Computed values

| Compound | Space group | Method | Remark | Magnetic moment [μB per atom] |
|---|---|---|---|---|
| tetragonal Mg₂Zr | P4/nmm | r2SCAN meta-GGA | - | 0.0 |
| orthorhombic Li₂CdSnSe₄ | Pmn2₁ | r2SCAN+rVV10 | - | 0.0 |
| rhombohedral ScNbN₂ | R3̄m | DFT (PBE) | - | 0.0 |
| tetragonal BaOs₂AsP | P4/mmm | r2SCAN meta-GGA | - | 0.0 |
| Be2Ga2S5 | P-4 | r2SCAN+rVV10 | - | 0.0 |
| cubic cesium tin chloride | - | r2SCAN+rVV10 | - | 0.0 |
| LaPtZn | Pnma | r2SCAN meta-GGA | - | 0.0 |
| Fe6SiP2 | P-62m | r2SCAN meta-GGA | - | 1.4 |
| YZrTe | I4/mmm | r2SCAN+rVV10 | - | 0.0 |
| MnV2O7 | P312 | r2SCAN+U | - | 0.0 |
| alpha-potassium heptafluorotantalate | - | r2SCAN meta-GGA | - | 0.0 |
| orthorhombic Ti₅(CN₂)N₅ | Pmmm | r2SCAN meta-GGA | the magnetic order is undecided | 0.0 |
| cubic CsSrPd₄ | F4̄3m | r2SCAN meta-GGA | - | 0.0 |
| tetragonal Pd₄Se | P4̄2₁c | r2SCAN meta-GGA | - | 0.0 |
| NaAg | Fd-3m | r2SCAN+rVV10 | - | 0.0 |
| tetragonal YBi₂O₄F | P4/mmm | HSE06+D3 | - | 0.0 |